DFT results

We ran harmonic transition-state theory on rev-vdW-DF2 on the reaction RuCl4* → RuCl3* + Cl* on Ru/Si-terminated CsCl-type RuSi(110) precovered with 4.1 N(CH3)2 per nm² (0.97 nm² cell) (remark: this method missed its lab check on clean surfaces' barriers; the saddle has no imaginary mode on a rigid slab; the surface itself rearranges; the layer rearranges into a higher form than its reference, and a lower one may exist; any barrier to entering the layer is left out; may be too fast, as any rise to the separated fragments isn't counted) and found that its log10 of the reaction probability per collision from the gas (300 °C, if the layer doesn't block it) is 0.0.
When the Co(CH2CHCH)(CO)3–H bond-breaking step Co(CH2CHCH2)(CO)3* → Co(CH2CHCH)(CO)3* + H* on Si-terminated CoSi2(111) with 6.1 CH2CHCH2 nm⁻² preadsorbed (cell cross-section 1.49 nm^2) is calculated with harmonic transition-state theory on RPBE//rev-vdW-DF2 (remark: the surface itself rearranges; may be too fast, as any rise to the separated fragments isn't counted), the log10 of the reaction probability per collision from the gas (300 °C, if the layer doesn't block it) is -38.8.